First-principles data

Formula, Symmetry, Functional, Result
LaY2Ag, "P4/mmm, #123", DFT-r2SCAN, electronic density of states at the Fermi level N(EF) 1.21 per eV per atom
Sr8Bi5Se, "I-4, #82", r2SCAN+rVV10, formation energy -1.28 eV atom⁻¹
BaAg2SiTe3Se, P1, r2SCAN+rVV10, Ba-site Vzz -2.86 ×10²¹ V/m²; (Vxx − Vyy)/Vzz at the Ba site 0.53; Ba quadrupolar coupling magnitude 16.3 MHz; highest pure quadrupole resonance frequency of barium 8.52 MHz; Si-site Vzz -0.71 ×10²¹ V/m²; (Vxx − Vyy)/Vzz at the Si site 1
K2MgPu2Se6, "C2/m, #12", DFT-HSE06, computed direct gap Eg^dir 1.33 eV
BaCuPu2N4, Cmcm, DFT-r2SCAN, distance between the nearest copper and nitrogen atoms 1.98 Å; distance between the nearest plutonium and nitrogen atoms 2.25 Å; distance between the nearest barium and nitrogen atoms 2.78 Å
Ca3Ir2Zn3, Cmcm, DFT-r2SCAN, imaginary part of the interband dielectric function at 0.5 eV 46; imaginary part of the interband dielectric function at 0.75 eV 38; imaginary part of the interband dielectric function at 1 eV 30; imaginary part of the interband dielectric function at 1.25 eV 28; imaginary part of the interband dielectric function at 1.5 eV 25; imaginary part of the interband dielectric function at 2 eV 17
BaAg2Zn5, "Immm, #71", DFT-r2SCAN, unscreened Drude ħω_p 5.26 eV; minimum unscreened plasma energy over polarizations 4.44 eV; energy of the lowest plasmon mode 9.90 eV; −ε1/ε2 at 633 nm 1.1; total solar absorptance of an opaque surface 24 %; T_lum (film thickness 10 nm) 27 %
NaLaSe2, "R-3m, #166", GW (G0W0@r2SCAN), computed direct gap Eg^dir 4.01 eV; quasiparticle renormalization factor Z at the VBM 0.77; quasiparticle renormalization factor Z at the CBM 0.80; computed E_gap with SO coupling 3.28 eV; computed Eg^dir (with SOC) 3.90 eV
Li2ZnGe, "P6_3/mmc, #194", DFT-r2SCAN, elastic modulus c11 146 GPa; elastic modulus c12 32.0 GPa; elastic modulus c13 4.9 GPa; elastic modulus c33 76.6 GPa; elastic modulus c44 28.8 GPa
AgTe2, "P6_3/mmc, #194", r2SCAN+rVV10, Ag-site Vzz -0.32 ×10²¹ V/m²; (Vxx − Vyy)/Vzz at the Ag site 0.00; Te-site Vzz 47.7 ×10²¹ V/m²; (Vxx − Vyy)/Vzz at the Te site 0.00
Fr2AgAmBr6, "Fm-3m, #225", r2SCAN+rVV10, per-atom electron population of the occupied Ag(4d) states 9.9; Ag 4d-band center vs. VBM (occupied states) -2.54 eV; per-atom electron population of the occupied Am(6d) states 2.0; per-atom electron population of the occupied Am(5f) states 6.3; Am 5f-band center vs. VBM (occupied states) -0.85 eV; per-atom electron population of the occupied Br(4p) states 5.5
CrSCl, "R3m, #160", DFT-HSE06, computed bandgap energy 2.80 eV